formula & system & method & remark & N–H distance in the transition state, breaking bond [Å] & magnitude of the imaginary frequency at the transition state in the rigid-slab approximation [1/cm] & net Bader charge of the adsorbate at the transition state [e] & ZPE correction to the forward barrier [eV] \\
\hline
cleavage of CH3CH(CH3)NH2* into CH3CH(CH3)NH* and H* on Al/Cu-terminated η2-CuAl(001) (setting with b shortest and a longest) & - & rev-vdW-DF2 & - & 1.60 & 1072 & -0.93 & -0.23 \\
(CH3)3CNH2* → (CH3)3CNH* + H* on Mo(110) precovered with 10.7 O/nm² & simulation cell of 1.12 nm² in the surface plane & rev-vdW-DF2 & the layer has a lower arrangement that the search missed; the barrier may be too high, as the path starts above the reactants' lowest state; the layer rearranges into a higher form than its reference, and a lower one may exist & 1.51 & 1189 & -0.19 & -0.20 \\
step N2H4* → NH2NH* + H* on p-cymene-precovered Ru(10-15) (0.6 p-cymene/nm²) & 1.69 nm² cell, cymene: p-cymene & rev-vdW-DF2 & the search may have missed a lower arrangement of the layer & 1.52 & 1215 & -0.20 & -0.24 \\